When the Sr-Ag-Zn compound Sr2Ag3Zn (Fmmm, no. 69) is calculated with r2SCAN, the formation energy from the elements is -0.27 eV per atom.
When SrIrAl4 (Pmma) is calculated with r2SCAN, the bulk resistivity times mean free path along the axis where the product is largest is 30.9 ×10⁻¹⁶ Ω m².
When C4H2N3S2 (P-1, no. 2) is calculated with HSE06, the calculated band gap is 0.92 eV.
We ran r2SCAN on scandium monosulphide (ScS) (P63/mmc, no. 194) and found that its visible light transmittance of a 10 nm film is 61 %, its width of the energy range where the principal components of Re ε differ in sign is 0.00 eV and its mean imaginary dielectric constant ε₂ due to interband transitions at wavelengths of 800 to 2500 nm is 20.
When RbIBr (I4/mmm) is calculated with r2SCAN+rVV10, the Bader partial charge averaged over Rb sites is 0.84 e, the Bader partial charge averaged over I sites is -0.15 e and the Bader partial charge averaged over Br sites is -0.70 e.
We ran r2SCAN+U on Mn3O5 (manganese oxide) (P-1, no. 2) and found that its 3d-projected electron count per Mn site in the occupied bands is 4.9, its occupied Mn 3d band center relative to the Fermi level is -4.78 eV, its 2p-projected electron count per O site in the occupied bands is 5.0 and its occupied O 2p band center relative to the Fermi level is -4.52 eV.
When the Ca-Ru-Al compound CaRu2Al9 (P6/mmm, no. 191) is calculated with r2SCAN, the DOS(EF) is 0.23 per eV per atom.
When Li4SnVO6 (lithium tin vanadium oxide) (C2, no. 5) is calculated with r2SCAN+U, the formation energy from the elements is -2.26 eV per atom.
We ran HSE06 on NaLiHfF6 (sodium lithium hafnium fluoride) (P-31c, no. 163) and found that its calculated band gap is 9.91 eV.
We ran r2SCAN on the Y-Ga-Al compound Y3Ga5Al6 (Pmmn, no. 59) and found that its plasma frequency is 3.14 eV, its Fermi velocity vF (rms) is 5.62 ×10⁵ m/s, its resistivity–mean free path product (ρλ) is 31.1 ×10⁻¹⁶ Ω m², its minimum plasma frequency is 2.89 eV, its max. plasma freq. is 3.58 eV and its product of resistivity and electron mean free path along the most favourable axis is 26.0 ×10⁻¹⁶ Ω m².
We ran r2SCAN on NaH3Se2O6 (P21/c) and found that its Bader partial charge averaged over Na sites is 0.90 e, its Bader partial charge averaged over H sites is 0.65 e, its Bader partial charge averaged over Se sites is 2.08 e and its Bader partial charge averaged over O sites is -1.17 e.
We ran r2SCAN on the Zr-Pt compound Zr2Pt (I4/mcm, no. 140) and found that its bulk resistivity times mean free path along the axis where the product is largest is 21.2 ×10⁻¹⁶ Ω m².
When the Ca-Rh-Ag compound Ca2RhAg (Fm-3m, no. 225) is calculated with r2SCAN, the unscreened Drude plasma frequency ħω_p is 3.50 eV, the lowest plasmon excitation energy is 4.71 eV, the above-plasmon transparency window width is 0.00 eV, the −Re(ε)/Im(ε) at a wavelength of 633 nm is 0.62, the solar absorptance of an opaque sample is 31 % and the visible light transmittance of a 10 nm film is 34 %.
When Pd8Al2Sb (C2/m) is calculated with r2SCAN, the C46 is 4.3 GPa.
When the Sr-Pb compound SrPb3 (Pm-3m, no. 221) is calculated with r2SCAN, the Vzz at the Sr nucleus is 0.06 ×10²¹ V/m², the asymmetry parameter η of the Sr EFG tensor is 0.00, the magnitude of the Sr quadrupole coupling constant is 0.418 MHz, the highest-frequency Sr NQR line is 0.070 MHz, the Vzz at the Pb nucleus is 29.7 ×10²¹ V/m² and the asymmetry parameter η of the Pb EFG tensor is 0.00.
We ran r2SCAN on the Hf-Ti-Mo-Zn compound HfTiMoZn (P4mm, no. 99) and found that its bulk resistivity times mean free path along the axis where the product is largest is 15.0 ×10⁻¹⁶ Ω m².
We ran r2SCAN on the Ti-Mo-Pt compound TiMoPt2 (P4/mmm, no. 123) and found that its Pt–Pt nearest-neighbor distance is 2.74 angstrom and its nearest-neighbour bond length d(Ti–Mo) is 2.74 angstrom.
We ran r2SCAN on CuIrRhMg3Y3 (P-6, no. 174) and found that its 400–700 nm absorption cross section per volume of a sphere in water in the small-particle limit is 17 μm²/μm³ and its 700–1350 nm absorption cross section per volume of a sphere in water in the small-particle limit is 4.9 μm²/μm³.
When Y7Te2 (yttrium telluride) (Pnma, no. 62) is calculated with r2SCAN+rVV10, the nearest-neighbour bond length d(Y–Te) is 3.08 angstrom and the Y–Y nearest-neighbor distance is 3.35 angstrom.
We ran r2SCAN on the Sc-Hf-Mo compound ScHf3Mo8 (R3m, no. 160) and found that its real permittivity ε′ at 633 nm is -0.42 and its optical dielectric constant (imaginary part, 633 nm) is 40.
When Sc3Zr3FeTe2 (P-62m) is calculated with r2SCAN, the 3d-projected electron count per Sc site in the occupied bands is 1.9, the occupied Sc 3d band center relative to the Fermi level is -1.57 eV, the 4d-projected electron count per Zr site in the occupied bands is 3.2, the occupied Zr 4d band center relative to the Fermi level is -1.60 eV, the 3d-projected electron count per Fe site in the occupied bands is 6.8 and the occupied Fe 3d band center relative to the Fermi level is -2.31 eV.
When ScNb2Zn6 (P6/mmm) is calculated with r2SCAN, the saturation magnetic polarisation Js is 0.041 T and the spin polarization P at the Fermi energy is -4 %.
When PbSb2Te4 (R-3m) is calculated with r2SCAN+rVV10, the Bader partial charge averaged over Pb sites is 0.70 e, the Bader partial charge averaged over Sb sites is 0.62 e and the Bader partial charge averaged over Te sites is -0.49 e.
When Rh4IrPt5 (P-1) is calculated with r2SCAN, the Bader partial charge averaged over Rh sites is 0.19 e, the Bader partial charge averaged over Ir sites is 0.03 e and the Bader partial charge averaged over Pt sites is -0.16 e.
We ran r2SCAN on the Sr-Mg-In compound SrMgIn (C2/m, no. 12) and found that its unscreened Drude plasma frequency ħω_p is 3.39 eV, its minimum unscreened plasma energy over polarizations is 2.67 eV, its lowest plasmon excitation energy is 10.51 eV, its −Re(ε)/Im(ε) at a wavelength of 633 nm is 0.44, its solar absorptance of an opaque sample is 40 % and its visible light transmittance of a 10 nm film is 29 %.
We ran r2SCAN on the Hf-Ti-Al compound HfTi2Al2 (P4/mbm, no. 127) and found that its 5d-projected electron count per Hf site in the occupied bands is 3.0, its occupied Hf 5d band center relative to the Fermi level is -1.45 eV, its 3d-projected electron count per Ti site in the occupied bands is 3.0, its occupied Ti 3d band center relative to the Fermi level is -1.19 eV, its 3p-projected electron count per Al site in the occupied bands is 2.4 and its occupied Al 3p band center relative to the Fermi level is -2.50 eV.
When CaInTe2 (calcium indium telluride) (P4/mmm, no. 123) is calculated with r2SCAN+rVV10, the L* value is 66, the CIE a* is -1, the b* coordinate in CIELAB colour space is 7 and the C* is 7.
We ran r2SCAN on the Cr-Ru compound CrRu5 (Cm, no. 8) and found that its logarithmic volume derivative of the magnetic moment is 3.70 and its bulk modulus is 280 GPa.
When the Mg-Rh-Zn-Al compound MgRh4Zn2Al (P4/mmm, no. 123) is calculated with r2SCAN, the bulk modulus is 180 GPa.
When SrCoGe2 (strontium cobalt germanide) (R-3m, no. 166) is calculated with r2SCAN, the local magnetic moment on Co is 1.01 μB.
We ran r2SCAN on Y2PdAgGa4 (Amm2) and found that its average Bader volume per Y atom is 15.7 Å³, its average Bader volume per Pd atom is 22.0 Å³, its average Bader volume per Ag atom is 21.5 Å³ and its average Bader volume per Ga atom is 18.8 Å³.
We ran r2SCAN on Ca2Ag2Ge (C2/m) and found that its plasma frequency is 3.31 eV, its Fermi velocity vF (rms) is 3.87 ×10⁵ m/s, its resistivity–mean free path product (ρλ) is 19.7 ×10⁻¹⁶ Ω m², its minimum plasma frequency is 2.24 eV, its max. plasma freq. is 3.90 eV and its product of resistivity and electron mean free path along the most favourable axis is 14.0 ×10⁻¹⁶ Ω m².